DFT results

formula & symmetry & case & theory & remark & result \\
\hline
MoN & Pnma & interstitial S, S takes a site of N and pushes that atom out, under 1 bar of S2, if no compound forms & r2SCAN meta-GGA & not checked against measurements; the defect's cell may have distorted, which slightly raises its energy; the small cell strains the interstitial, raising its energy & log₁₀ c_eq (dissolved S atoms per host atom, T = 100 °C) -52.2; log₁₀ c_eq (dissolved S atoms per host atom, T = 400 °C) -31.1; log₁₀ c_eq (dissolved S atoms per host atom, T = 800 °C) -21.3 \\
P occupying Mo sites at the coincidence-lattice interface of tetragonal MoSi2(110) against N-terminated TiN(111) & - & 1 solute per 0.71 nm², 4:9 surface unit cell match, twist angle 0.1°, TiN strain 0.9% and 0.6% & DFT (PBEsol) & not checked against measurements; an idealized interface, with no sites tried inside the TiN; the solute relaxes over 1 Å off that site & energy of the solute at its most stable segregation site minus that on a substitutional site in bulk MoSi2 -4.68 eV \\
In-Ga-O in the amorphous phase (In:Ga at. ratio 1:5) & - & In atom (bonded to 5 O; 2.32 Å from the defect) at an O vacancy holding two H (charge +2; as one H on metal and a hydroxyl; the missing O was bonded to 1 In and 2 Ga; nearest metals Ga at 1.8 Å, Ga at 1.9 Å, In at 2.3 Å, Ga at 3.1 Å and Ga at 3.3 Å) & r2SCAN meta-GGA & such values missed their lab check, which had only other elements; a learned potential made the glass & ¹¹⁵In NQCC (C_Q) -114 MHz; EFG asymmetry parameter η 0.51 \\
single Sb adatom at a square-microfacet (A-type) step on the Au(111) surface & - & - & transition-state theory on RPBE with r²SCAN+rVV10's prefactor & the same calculation in r2SCAN+rVV10 missed its lab check on barriers; the prefactor is assumed, and may be tenfold off & rate constant k(25 °C) per path for descent of the step by the exchange mechanism 3.1e+10 s⁻¹; rate constant k(100 °C) per path for descent of the step by the exchange mechanism 7.5e+10 s⁻¹ \\
regular O atom near the interface of SiO2 on 4H-SiC(1-100) & - & 2.0 Å into the amorphous SiO2 from interface 1, total charge +1, reaction: among the atoms of H in a bond of the channel, a step that breaks C-H and forms O-H & HISS & one path at one site in one model; a more direct path may be much lower; not checked against measurements & energy barrier from the initial state to the transition state 1.84 eV \\
interstitial O at the coincidence interface of tetragonal MoSi2(110) with Ru(0001) & - & most stable site, one solute atom per 1.24 nm², matched at 7:19 surface cells, rotated by 4.2°, Ru strained by 1.6% and 1.3% & r2SCAN meta-GGA & an idealized interface, with no sites tried inside the Ru & distance from the O solute to the nearest Si atom 1.75 angstrom; net atomic charge of the O solute (Bader) -1.63 e \\
monoclinic ZrO2 & - & fluorine on the oxygen site neighboring scandium on the zirconium site, charge 0, on the O site with 3 Zr at 2.05 to 2.16 Å, atom: F with 2 Zr at 2.16 to 2.28 Å, 1 Sc at 2.18 Å and 4 O at 2.53 to 2.77 Å, part of the defect & PBEsol ΔSCF on r²SCAN geometries & such values missed their lab check, which had only other elements & F 1s XPS chemical shift vs. F on the O site (q = +1) -0.46 eV \\
hydroxylated cubic bixbyite In2O3(111) (3.4 bridging OH/nm²) & - & O atom (in C2H6InO; bonded to C and In; accepting an H bond from O) of the adsorbed product of the step O-InMe2* + H2O2 → O-InMe(OMe)* + H2O (earlier: InMe3 binds at O-H and loses Me as CH4), adsorbate coverage of 0.56 per nm² & r²SCAN ΔSCF on r²SCAN+rVV10 geometries & not checked against measurements; the product may have lower forms & O 1s core-electron binding energy shift (ΔCEBE) from the O with bonded neighbours H and O in H2O2 vapour -5.53 eV; initial-state O 1s core-level shift vs. O bonded to H and O in gas-phase H2O2 -2.79 eV; final-state (screening) part of the O 1s shift relative to O bonded to H and O in gaseous H2O2 -2.74 eV \\
metathesis reaction Mo(CH3)2Cl2 + Al(CH3)3 → Mo(CH3)3Cl + Al(CH3)2Cl in the gas phase & - & - & r²SCAN-D4//ωB97X-D3(BJ) & not checked against measurements & ΔH_rxn at 298 K -28.1 kJ mol⁻¹ \\
O2 adsorption complex on clean Ni(100) & - & coverage 1.04 per nm², reacted: split into 2 × O (on Ni), 1 O-O bond opened & r²SCAN+rVV10 & this method missed its lab check; other products may be lower & adsorption energy with surface reaction, referenced to the gas-phase molecule (exothermic negative) -6.18 eV \\
the reaction SiH3N(CH3)2* → SiH2N(CH3)2* + H* on Co/Si-terminated CoSi(100) precovered with 3.4 N(CH3)2 per nm² & - & 1.17 nm² cell & harmonic transition-state theory on optB88-vdW//rev-vdW-DF2 & the same calculation in rev-vdW-DF2 missed its lab check on clean surfaces' barriers; the layer rearranges into a higher form than its reference, and a lower one may exist; it may split as it lands; may be too fast, as any rise to the separated fragments isn't counted & log₁₀ of the forward rate constant k_f (s⁻¹) at 200 °C 12.6; log₁₀ of the forward rate constant k_f (s⁻¹) at 300 °C 12.7; log₁₀ of the forward rate constant k_f (s⁻¹) at 400 °C 12.8 \\
transition state for diffusion of C into the Si-terminated MnP-type RhSi(011) surface & - & axis setting b < a < c, 1.3 C atoms nm⁻², between the lowest minima in the 0–2.15 Å and 2.15–4.3 Å depth windows & rev-vdW-DF2 & - & Δr_max (host atoms) 0.27 angstrom; elastic energy of the host crystal 0.58 eV \\
α-cristobalite SiO2(101) with a single-silanol density of 4.9 nm⁻² & - & reaction O-AlMe(OiPr)* + NH2 → O-AlMe(OCMe2)* + NH3 (hydrogen abstraction by a radical; following O-H* + AlMe2(OiPr) → O-AlMe(OiPr)* + CH4; the grafted Al is bonded to one O and one OH of the surface), simulation cell of area 1.63 nm² & HSE06-D3(BJ)//r²SCAN+rVV10 & not checked against measurements; no other adsorption site was searched & adsorption energy prior to reaction (negative values indicate binding) -0.75 eV \\
Ni2Si & Pnma & Mo on Si's site & optB86b-vdW on r²SCAN geometries & not checked against measurements & defect formation energy of dissolved Mo, chemical potentials fixed by bulk Mo and bulk Si 2.73 eV \\
amorphous GeO2 & - & reaction Ge-O + CH3OH → Ge-OCH3 + H-O of one molecule with one Ge-O bond, mean over 3 typical bonds & r²SCAN on r²SCAN+rVV10 geometries & the same calculation in r2SCAN+rVV10 missed its lab check on reaction energies; a learned potential made the glass; at some sites the attacked bond doesn't fully break & Δ_rE relative to the infinitely separated molecule and glass, negative if exoergic 0.65 eV \\
IrCp(CO)2 adsorbed on Ir(111) precovered with 7.4 O per nm² & - & A = 1.61 nm² & optB88-vdW//rev-vdW-DF2 & the same calculation in rev-vdW-DF2 missed its lab check on clean surfaces & adsorption energy (negative values indicate binding) -2.29 eV \\
baddeleyite-type HfO2 & - & lutetium on the hafnium site neighboring tin on the hafnium site, charge -1, atom: Sn with 7 O at 2.00 to 2.52 Å, part of the defect & r²SCAN ΔSCF & such values missed their lab check, which had only other elements & Sn 3d XPS chemical shift vs. Sn on the Hf site (q = 0) -0.26 eV; initial-state term of ΔE_B(Sn 3d) (reference: Sn on the Hf site, defect charge 0) -0.27 eV; final-state contribution to the Sn 3d core-level shift relative to Sn on the Hf site in charge state 0 0.01 eV \\
one N atom on free-standing graphene with a divacancy whose 4 rim atoms each carry one H & - & - & RPBE-D3(0) on r²SCAN+rVV10 geometries & r2SCAN+rVV10 missed the one such barrier measured; an electronic state is unsure; a trap on the path costs more to leave; assumes that the spin changes freely; partly strain, at r2SCAN+rVV10's lattice constant & energy barrier for passing through the sheet from the landing site 1.37 eV \\
C & #227 & beryllium–vacancy pair, charge -1, spin 1/2, about Cs symmetry, nucleus: C with 4 C at 1.53 to 1.54 Å, 2.43 Å from the atom with the most spin, mean of 2 alike & HSE06 hybrid DFT & - & isotropic ¹³C hyperfine coupling constant 26.8 MHz; anisotropic ¹³C HFC A_aniso (A∥ = A_iso + 2A_aniso) 4.20 MHz; Voronoi atomic spin population ρ 0.032 electrons; site-projected net spin of s character (PAW sphere) 0.004 electrons; p contribution to the site's PAW-sphere spin magnetisation 0.020 electrons \\
the reaction Ni(CH2CHCH2)(Cp)* → Ni(CH2CHCH2)* + (Cp)* on Si-terminated NiSi2(111) precovered with 5.2 CH2CHCH2 per nm² & - & 1.15 nm² cell & rev-vdW-DF2 & this method missed its lab check on clean surfaces' barriers; the surface itself rearranges; the layer rearranges into a lower form than its reference; counts from the reactant's rearranged layer; the top may be too high, as its layer is in a higher form than the reactant's; the search may have missed a lower arrangement of the layer; a lower path may have been missed; only an estimate, as no saddle converged & transition-state energy relative to the adsorbed reactant 4.26 eV \\
F at the Σ13 symmetric tilt grain boundary of bcc W with boundary plane (510) and tilt axis [001] & - & solute coverage of one atom per 0.77 nm² & r2SCAN meta-GGA & not checked against measurements; the fracture surfaces are metastable & E(solute at its as-cleaved free-surface site) − E(solute on a substitutional site in bulk W) -6.97 eV \\
amorphous In-Ga-Zn oxide (In:Ga:Zn = 1:1:4) & - & Zn atom (bonded to 4 O and 1 H; to 4 O without the defect; 1.67 Å from the defect) at interstitial H (charge -1; as H on metal; nearest metals Zn at 1.6 Å, Zn at 1.7 Å, Ga at 3.0 Å, Ga at 3.1 Å and Zn at 3.6 Å) & r2SCAN meta-GGA & not checked against measurements; a learned potential made the glass; usually not the lowest form at this charge; without the cell's charged background, about 0.2 eV higher per unit of positive charge; with the core hole its sign may differ & ΔE_B(Zn 1s, initial state) with respect to the pristine-film Zn average 0.28 eV; initial-state Zn 1s core-level binding energy shift relative to the same atom in the defect-free structure 0.75 eV \\
aqueous Si-O scission with HF as the etching species (Si(OH)F2-OSiH3 cluster for SiO2) & - & 1 further explicit water, etchant at 1 mol/L, associative path & ωB97M-V/SMD//B3LYP-D4 & this method missed its lab check & Gibbs energy ΔG at 25 °C of the third intermediate (an adduct) referenced to infinitely separated reactants 25.9 kJ mol⁻¹; G_rel of the product complex (25 °C, reference: infinitely separated reactants) 21.0 kJ mol⁻¹ \\
Ga-Zn-O in the amorphous phase (Ga:Zn at. ratio 2:1) & - & Zn atom (with a share of the trapped electrons; neighbours O at 2.03, 2.06 and 2.44 Å; nearest metal Ga at 2.43 Å; 1.74 Å from the defect) at an O vacancy (charge 0; the missing O was bonded to 2 Ga and 1 Zn; nearest metals Ga at 1.7 Å, Zn at 1.7 Å, Ga at 2.4 Å, Ga at 3.2 Å and Ga at 3.5 Å) & r2SCAN meta-GGA & such values missed their lab check; a learned potential made the glass; the sign means little, as η is near 1 & ⁶⁷Zn quadrupolar coupling constant C_Q 20.8 MHz; EFG asymmetry parameter η 0.93 \\